Simulation summary

1. Si (silicon), Ru(i), charge +1, spin 1/2, about D2d symmetry, nucleus: Si with 4 Si at 2.35 to 2.37 Å, 4.51 Å from the atom with the most spin, mean of 8 alike: HSE06 hybrid DFT (remark: the isotropic part lacks core polarization) ²⁹Si isotropic hf coupling (Axx + Ayy + Azz)/3 -4.66 MHz, anisotropic HF interaction constant b for ²⁹Si (defined by A∥ = a + 2b) -0.31 MHz